{"compound": "tetragonal ScHfZrZn3", "space_group": "I4/mmm", "method": "r²SCAN+SOC", "remark": "doubtful: it includes the strain energy of another functional's geometry", "mixing enthalpy with respect to P4/mmm ScZr2Zn3 and P4/mmm ScHf2Zn3 [meV/atom]": 0.924}